Simulation summary

Within HSE06 (partly with r2SCAN force constants) + T-matrix and Boltzmann transport, Mo$_{\mathrm{Si}}$ in zinc-blende SiC (defects of charge +2, ignoring scattering from mobile carriers) (remark: the same calculation in r2SCAN missed its lab check on dopants that give free carriers; the defect's scattering is probably a little low; may not be converged in the phonon mesh; rough, as it's largely extrapolated to long waves; from a small supercell, whose images affect the defect strongly) is found to have a phonon heat conductivity for 1 × 10²¹ defects per cubic centimeter at 300 K of 74.6 W/(m·K).